Formula & Symmetry & Method & Calculated energy band gap [eV] & lab value \\
\hline
orthorhombic-I ZrO$_2$ & - & evGW@r2SCAN & 5.7 & ZrO2 (phase not stated): band gap 5.8 eV (indirect) \\
C10H6Se2 & P-1 & MS0 & 2.6 & - \\